[LAK on r2SCAN geometries] amorphous InGaZnO4 quenched at 270 K/ps, Ga atom (bonded to 4 O; 1.91 Å from the defect) at an O vacancy (charge +2; the missing O was bonded to 2 In and 1 Ga; nearest metals Ga at 1.9 Å, In at 2.4 Å, In at 2.6 Å, Ga at 3.5 Å and Ga at 3.5 Å) (remark: such values missed their lab check; a learned potential made the glass): C_Q(⁷¹Ga) = 35.8 MHz